First-principles data

Pd substituting for Au in ZrAuAl2 (P4/mmm) (1 in 8) was studied in r2SCAN, where its lattice parameter a equals 4.169 Å, its lattice constant c equals 3.985 Å, its average distance from the dopant site to its 12 nearest neighbors equals 2.874 Å and its volume change per atom equals -0.387 %.